Formula, Theory, Remark, Result
BeO2H2 (101) with a CuTe (001) overlayer, r²SCAN+rVV10, this method failed a lab check: work of separation, work of separation 0.241 J/m²
SnS2 (0001) with a Ta4AlC3 (0001) overlayer, r²SCAN+rVV10, -, shortest distance across 2.29 Å; interface dipole -0.674 eV